DFT results

When the band of the symmetric Mo-N stretch of NH bonded to two Mo and N (mixed with the skeletal bend at NH bonded to two Mo and N; one mode per cell) at the reacting site after the step N2H4 → NHNH2* + H* (N2H4 dissociates at a bond to H) on bare molybdenum (110) substrate (1.1 nm² cell) is calculated with rev-vdW-DF2 (remark: not checked against measurements; the product may have lower forms), the infrared intensity (per cell, field normal to the surface) is 0.2 km/mol.
When the ligand transfer Cl* + Hdmae → dmae* + HCl (dmae = 2-dimethylaminoethoxide), which hands dmae to a top Ni atom (originally bonded to 5 Cl) on (10-14) facet of NiCl2 (1.44 nm² cell) is calculated with RPBE//r²SCAN+rVV10 (remark: r2SCAN+rVV10 missed its lab check on barriers; a higher saddle may lie on the way; a lower path may exist; the barrier may be largely the molecule's release from another site), the activation barrier (from the adsorbed state) is 1.19 eV, the transition-state energy (relative to the separated reactants) is 1.13 eV and the reverse barrier (from the adsorbed products) is 0.68 eV.
When Mo on Ta's site in TaN (P-62m) (the lowest of the inequivalent sites, rich limits set by the pure elements or spontaneous vacancies, ignoring other compounds) is calculated with optB86b-vdW on r²SCAN geometries (remark: not checked against measurements; may not be converged with the cell's size), the solution energy (Ta-rich, Mo from bulk Mo) is 1.66 eV and the solution energy (N-rich, Mo from bulk Mo) is -1.02 eV.
When O on N's site with added H near the interface of pseudomorphic Al0.25Ga0.75N on GaN(0001) (3.4 Å into the Al0.25Ga0.75N from interface 1, the Ga face, (0001), of GaN against Al0.25Ga0.75N) is calculated with r²SCAN (remark: one site in one model; shallow levels aren't counted; its depth differs with its charge), the stable charge with the Fermi level at the VBM of GaN is 2 e and the stable charge with the Fermi level at the CBM of GaN is 0.00 e.
We ran r²SCAN molecular dynamics on one impact of a neutral 25 eV Kr atom on Si(100)-2×1 fully covered by F-Si-Si-F dimers (incident along the normal, on a line that passes 1.31 Å from Si 2.5 Å below the top and 0.63 Å from Si 3.9 Å below the top, slab at 0 K, depths below the host's highest atom, negative above it) (remark: one trajectory, not a mean) and found that its kinetic energy of the slab (at 636.2 fs) is 4.77 eV.
When the band of the bend of NH bonded to two Si (one mode per cell) at the reacting site after the step N-H* + SiMe3(NMe2) → N-SiMe3* + HNMe2 on NH2/NH-terminated β-Si3N4(10-10) (4.5 NH2 nm⁻², 4.5 NH nm⁻²) (1.3 nm² cell) is calculated with HSE06-D3(BJ) (remark: such values missed their lab check in r2SCAN+rVV10; the product may have lower forms), the harmonic wavenumber is 1299 cm-1.
We ran self-consistent HSE06 on r²SCAN+rVV10 geometries on a short-circuited MoN(0001)/GaN(0001)/MoN(0001) capacitor with a wurtzite film and Mo-terminated electrodes (8 cation planes thick, NiAs-type MoN strained to fit the film, single domain) (remark: not checked against measurements; an interface reacted; a band edge is near the Fermi level in r2SCAN+rVV10, so carriers may spill into the film; a hybrid is unreliable in the metal) and found that its out-of-plane electric field in the film (negative if it opposes the polarization) is 3.9 MV/cm.
When the Ca-N pair (Ca_Al–N_O) in alpha-Al2O3 (No. 167) (charge -1, spin 1/2, about C1 symmetry, nucleus: Al with 5 O at 1.87 to 1.99 Å and 1 N at 1.90 Å, 1.9 Å from the atom with the most spin) is calculated with PBEsol on HSE06 geometries (remark: the isotropic part lacks core polarization), the isotropic ²⁷Al hyperfine coupling a is -27.0 MHz and the axial ²⁷Al hyperfine coupling b (A∥ = a + 2b) is 1.08 MHz.
We ran BEEF-vdW on rev-vdW-DF2 geometries on an ordered monolayer of the thiol C8H18S (R-SH → RS* + ½ H2, R = octyl) on bare TiC(100) (remark: this kind of calculation missed its lab check) and found that its packing density with the lowest energy per molecule (out of 3.57, 4.29 and 5.36) is 3.57 molecules/nm².
We ran r²SCAN+rVV10 on Ti(OiPr)4 adsorbed on W(110), with half a layer of O in threefold hollows (2×1) (coverage 0.59 per nm², intact) and found that its shortest bond from adsorbate O to surface W is 2.12 Å, its shortest bond from adsorbate Ti to surface O is 2.10 Å, its largest change in Ti-O bond length on adsorption is 0.197 Å, its largest change in C-O bond length on adsorption is 0.055 Å and its largest change in C-H bond length on adsorption is 0.024 Å.
We ran PBEsol on r²SCAN geometries on Be migration by the vacancy mechanism in VN (P-6m2) (on N's site, paired with a vacancy of N) (remark: not checked against measurements; a structure wasn't relaxed in its final electronic state; activation energies built on it missed their lab check) and found that its migration barrier (within the (001) plane) is 3.08 eV, its upper bound on the migration barrier (in all three dimensions) is 4.07 eV and its top of the highest hop in which the guest moves (above the lowest guest-vacancy pair) is 2.08 eV.
When a C atom (in a molecule with no bond to the surface; bonded to 3 H and C) of intact adsorbed Pt(MeCp)Me3 on bare NiAl(110) (coverage 1.08 per nm²) is calculated with PBEsol ΔSCF on r²SCAN+rVV10 geometries (remark: not checked against measurements), the core-level C 1s binding-energy shift (relative to C bonded to 3 H and C in gaseous Pt(MeCp)Me3, after adding the adsorbate-free surface's work function) is -1.17 eV.
We ran PBEsol on HSE06 geometries on an O vacancy (charge 0; 0.9 Å into the amorphous Hf0.5Zr0.5O2 from the SiO2/Hf0.5Zr0.5O2 interface nearest the channel's lower face; nearest its centre are Si at 1.4 Å, Zr at 2.2 Å and Zr at 2.2 Å) in a stack of Si(001)/SiO2/Hf0.5Zr0.5O2 stack (remark: atoms' shifts narrowly missed their lab check; one small model of the interface) and found that its initial-state Si 2p binding-energy shift caused by the defect (one atom 1.4 Å from the defect's centre) is -0.64 eV, its initial-state Zr 3d binding-energy shift caused by the defect (mean over 2 atoms 2.2 Å from the defect's centre) is -0.06 eV, its initial-state O 1s binding-energy shift caused by the defect (mean over 2 atoms 2.4 Å from the defect's centre) is 0.22 eV, its initial-state O 1s binding-energy shift caused by the defect (one atom 2.5 Å from the defect's centre, the lower in value of 2 sorts there) is -0.32 eV, its initial-state O 1s binding-energy shift caused by the defect (one atom 2.5 Å from the defect's centre, the higher in value of 2 sorts there) is -0.23 eV and its initial-state O 1s binding-energy shift caused by the defect (one atom 2.6 Å from the defect's centre) is 0.04 eV.
We ran r²SCAN-D4/SMD//B3LYP-D4 with 12 explicit outer waters on the acid–base equilibrium [Ru(C3H4N2)2(H2O)4]³⁺ ⇌ H⁺ + [Ru(C3H4N2)2(OH)(H2O)3]²⁺ in aqueous medium (ligand, in any protonation state: imidazole) (remark: the same calculation in ωB97M-V/SMD missed its lab check; the method's mean absolute error on like measurements is 2.6 log units) and found that its pKa at 25 °C is -1.5.
We ran r²SCAN on La on Hf's site next to N on O's site in HfZrO4 (Pc) (polar orthorhombic phase, Hf and Zr in alternate (001) planes, charge +2, on the O site with 2 Hf at 2.12 to 2.24 Å and 2 Zr at 2.15 to 2.26 Å, atom: O with 1 Hf at 2.08 Å, 2 Zr at 2.12 to 2.22 Å, 1 La at 2.48 Å and 1 N at 2.66 Å, 2.5 Å from the defect) and found that its Bader charge of O (ground state) is -1.33 e and its change in the Bader charge of O (from the perfect crystal) is 0.01 e.
We ran RPBE at r²SCAN's lattice on Al on Zn's site next to Na on Zn's site in zinc-blende ZnS (F-43m) (charge 0, Cs symmetry, local vibrational mode: the highest of 5 found about its light atoms, mainly a stretch of S-Al) (remark: the defect has a further local mode, which wasn't calculated) and found that its harmonic wavenumber (64-site cell, one k-point) is 471 cm-1.